Within PBEsol on HSE06 geometries, a defect pair of nitrogen at the oxygen position and aluminum at the hafnium position in HfO2 (Pca21) (charge +3, spin 1/2, on the O site with 3 Hf at a mean 2.10 Å, about C1 symmetry, nucleus: Hf with 7 O at 2.08 to 2.28 Å, 3.01 Å from the atom with the most spin) (remark: the electron may be partly the host's own; the isotropic part lacks core polarization) is found to have an isotropic ¹⁷⁷Hf hyperfine coupling a of 7.70 MHz and an axial ¹⁷⁷Hf hyperfine coupling b (A∥ = a + 2b) of 1.12 MHz.
Iridium at the silicon position in Mo3Si (Pm-3n) (chemical-potential range limited by precipitation of the pure elements or by vacancies forming spontaneously, without other compounds as competing phases) was studied in RPBE on r2SCAN geometries (remark: not checked against measurements), where its solution energy (Mo-rich, Ir from bulk Ir) equals -0.24 eV and its solution energy (Si-rich, Ir from bulk Ir) equals 0.99 eV.
Within rev-vdW-DF2, the sublimation 1/2 Al2(C4H11OSi)2(CH2SiMe3)4(s) → AlC12H33OSi3(g) (C4H11OSi has SMILES C[Si](C)(C)C[O-], CH2SiMe3 has SMILES C[Si](C)(C)[CH2-]) (molecular crystal, space group P-1, 2 formula units per primitive cell, hypothetical packing copied from the Ga analogue) (remark: this method missed its lab check on differences between like compounds) is found to have a change in zero-point energy on sublimation of -7.3 kJ/mol.
an adjacent in-plane (O_Te)2 pair in free-standing monolayer 2H-MoTe2 was studied in HSE (remark: such values missed their lab check), where its transition level above valence band (+1/0) equals -0.15 eV, its transition level below conduction band (+1/0) equals 1.72 eV, its transition level relative to the vacuum level (+1/0) equals -5.36 eV, its transition level above valence band (0/-1) equals 1.34 eV, its transition level below conduction band (0/-1) equals 0.23 eV and its transition level relative to the vacuum level (0/-1) equals -3.87 eV.
Platinum at the zinc position in ZnTe was studied in HSE, where its zero phonon line (electron capture at charge 0) equals 1.35 eV, its relaxation energy (electron capture at charge 0) equals 0.20 eV, its mean phonon energy (electron capture at charge 0) equals 17 meV, its lower bound on the Huang Rhys factor (electron capture at charge 0) equals 11.4, its classical barrier to nonradiative capture (electron capture at charge 0) equals 1.69 eV and its emission peak if radiative (electron capture at charge 0) equals 1.16 eV.
Within BEEF-vdW on rescaled rev-vdW-DF2 geometries, B diffusion away from the bulk at the Sc-terminated ScSi(010) surface (axes c < a < b, 1.7 B atoms/nm², from the most stable site within 2.15 Å below the surface to the most stable surface site) (remark: not checked against measurements; run without spin, though it may be magnetic; metastable, as a structure with a displaced host atom lies over 1 eV lower) is found to have an overall barrier (without zero-point energy) of 0.48 eV.
Within PBE0-D3(BJ) on r2SCAN+rVV10 geometries, one triplet O2 molecule in amorphous SiOₓ with x = 1.5 (modelled as Si44O66) (at one cell's lowest site, centred 2.82 Å from the nearest atom of the undisturbed glass, closest contact O to O 2.83 Å) (remark: not checked against measurements; the glass is a bond-switching model; the search can miss sites where the gas takes an electron or reacts) is found to have a solution energy (from the free gas, negative if bound) of -0.14 eV.
The reaction OH* + H2S → SH* + H2O (surface group's replacement) on hydroxylated anatase TiO2(001) with 4.7 terminal OH/nm² (periodic surface cell, 1.28 nm²) was studied in transition-state theory on r2SCAN+rVV10 (remark: not checked against measurements; the products lie above the transition state), where its log10 of the rate of crossing the barrier in s⁻¹ (from the gas at 1 Torr, per free site, 100 °C) equals -1.6, its log10 of the rate of crossing the barrier in s⁻¹ (from the gas at 1 Torr, per free site, 200 °C) equals -0.8, its log10 of the rate of crossing the barrier in s⁻¹ (from the gas at 1 Torr, per free site, 300 °C) equals -0.3, its log10 of the rate of crossing the barrier in s⁻¹ (from the gas at 1 Torr, per free site, 400 °C) equals 0.1, its log10 of the rate constant of crossing the barrier in s⁻¹ (from the adsorbed state, 100 °C) equals 3.2 and its log10 of the rate constant of crossing the barrier in s⁻¹ (from the adsorbed state, 200 °C) equals 5.1.